Simulation summary

According to DFT (r2SCAN), Ga₂CuRh₄V (P4/mmm) has a density of states at the Fermi level of 0.37 per eV per atom. At the DFT (r2SCAN) level, Ag2AuZnGa (P21/m) shows a real part of the dielectric constant at a wavelength of 633 nm of -13 and an Im(ε) at 633 nm of 20. At the DFT (r2SCAN) level, Sr₅Ba₂ (C2/m) (remark: metallic, and in good metals electrons carry most of the heat) shows a ratio of bulk to shear moduli (K/G) of 1.82, a longitudinal wave speed c_L of 2.49 km/s, a S-wave velocity V_S of 1.40 km/s, a Debye sound velocity v_D of 1.56 km/s, a characteristic Debye temperature Θ of 120 K and a minimum lattice thermal conductivity of 0.20 W/m·K. According to DFT (r2SCAN), NiFe₂Zr₈ (C2/m) has a worst-axis resistivity scaling figure of merit ρ_0 × λ of 35.3 ×10⁻¹⁶ Ω m². At the DFT (r2SCAN) level, AlZrSc₂ (I-4m2) shows an optical reflectivity R at 450 nm of 56 %, an optical reflectivity R at 550 nm of 59 %, an optical reflectivity R at 633 nm of 60 % and an optical reflectivity R at 650 nm of 60 %. According to r2SCAN+U, Mn₂Ba₂PO₃F₇ (P2₁/c) has an elastic stiffness constant C11 of 115 GPa, an elastic stiffness constant C12 of 40.9 GPa, an elastic stiffness constant C13 of 50.6 GPa, an elastic stiffness constant C22 of 88.7 GPa, an elastic stiffness constant C23 of 37.9 GPa and an elastic stiffness constant C33 of 69.5 GPa. According to hybrid DFT (HSE06), C5H11ClN4O (P21) has a theoretical electronic band gap of 5.3 eV. At the r2SCAN+rVV10 level, NiLa₆Sb₂ (P-62m) shows a Bader partial charge averaged over La sites of 0.88 e, a Bader partial charge averaged over Ni sites of -1.73 e and a Bader partial charge averaged over Sb sites of -1.78 e. According to r2SCAN+rVV10, C4H18Cl6Hg3N2O2S2 (P-1) has a density-of-states mass m_d* for holes of 6.4 m_0, an effective valence band density of states (300 K) of 4.1e+20 per cm³ and an energy separation ΔE to the next valence band of 0.01 eV. According to r2SCAN with spin–orbit coupling, MnMg₃Se₄ (P-43m) has a MAE density of 0.020 MJ/m³ and a magnetic anisotropy energy (MAE) of 0.026 meV per magnetic atom. According to r2SCAN with spin–orbit coupling, ZnInPS (R3m) has a valence-band spin splitting of 0.00 meV and a CB spin splitting of 0.00 meV. According to DFT (r2SCAN), CeRuIn5 (P4/mmm) has an ω_p of 3.24 eV, a square root of the mean-square Fermi velocity of 4.65 ×10⁵ m/s, a ρ_0λ product of 23.1 ×10⁻¹⁶ Ω m², an ω_p,min of 3.04 eV, a ħω_p (max) of 3.34 eV and a resistivity–mean free path product along the best axis of 21.6 ×10⁻¹⁶ Ω m². At the r2SCAN+rVV10 level, In₂ZnRbBr₅ (I4/mcm) shows a theoretical lowest direct bandgap of 2.31 eV. At the DFT (r2SCAN) level, CdK₄O₃ (Cc) shows a theoretical electronic band gap of 1.5 eV. At the DFT (r2SCAN) level, CaNiIn2 (Cmcm) shows a Ca 3d partial density of states at the Fermi level per eV per Ca atom of 0.31, a Ni 3d partial density of states at the Fermi level per eV per Ni atom of 0.45, an In 5s partial density of states at the Fermi level per eV per In atom of 0.051 and an In 5p partial density of states at the Fermi level per eV per In atom of 0.41. At the r2SCAN+rVV10 level, ammonium sulphate ((NH₄)₂SO₄) (Pna2₁) shows an electron density-of-states effective mass of 0.51 m_0, an effective density of states at the conduction band edge at 300 K of 9.3e+18 per cm³, a CB1–CB2 separation of 1.33 eV, an effective hole mass of 19 m_0, a density-of-states mass m_d* for holes of 19 m_0 and an effective valence band density of states (300 K) of 2.1e+21 per cm³.